DFT results

formula, space group, method, effective mass of electrons [m_0]
Cr3 Na1 Se8 V2, C2/m, r2SCAN, 0.93
Ca1 N6 Sr3 U2, C2/m, r2SCAN, 0.70
Ba6 Cl6 F12 Mn2 Zn1, P-3, r²SCAN+U, 1.00
Ac1 Cs1 Li2 Sb2, P-3m1, r²SCAN+rVV10, 0.50
Ti2Pt2InSb, I-42d, r2SCAN, 1.10
Ag2 F8 Sr1 Zr1, Pmmm, r2SCAN, 0.65
Cs2NaAmCl6, Fm-3m, r²SCAN+rVV10, 7.80
ThRhSb, F-43m, r²SCAN+rVV10, 0.40
Am1 Fe2 O5 Ra1, P4/nmm, r²SCAN+U, 0.67
O12 P4 Rb1 Y1, P2_1/c, r2SCAN, 0.56
Cl6 Ge1 Pb1 Tl2, C2/m, r²SCAN+rVV10, 0.44
Ba2 Br1 H2 I1 O2, P3m1, r2SCAN, 0.42
Na2 O6 Po1 Zr1, R-3, r2SCAN, 0.55
Mn4 Ni1 O8, C2/m, r²SCAN+U, 2.10
Na3 O6 Ti2 V1, P-1, r²SCAN+U, 22.00
F6 K2 Os1, P-3m1, r2SCAN, 30.00
C18H22N4O8, P-1, r²SCAN+rVV10, 4.60
Rb2Hg3Se4, Ibam, r²SCAN+rVV10, 0.22
PbCo2(AsO4)2, R-3, r²SCAN+U, 0.68
Na3 Np1 Se8 Y3, R-3m, r²SCAN+rVV10, 4.30
H1 O7 P2 Tl1, P2_1/c, r2SCAN, 0.57
I6 K2 O18 Pt1, R-3, r2SCAN, 19.00
Sr2GaMoO6, P21/c, r²SCAN+U, 1.70
Mn1 O12 Sb4, P1, r²SCAN+U, 5.30